When the 119Sn Mössbauer parameters of Ca-Pt-Al-Sn compound Ca$_2$Pt$_2$Al$_3$Sn in Cm, monoclinic is calculated with r²SCAN, the Sn isomer shift δ (vs. CaSnO$_3$ or SnO$_2$) is 1.78 mm/s, the nuclear quadrupole splitting of Sn is -0.74 mm/s, the electric field gradient V$_{zz}$ at Sn is 8.96 ×10²¹ V/m² and the asymmetry parameter of the electric field gradient at Sn is 0.14.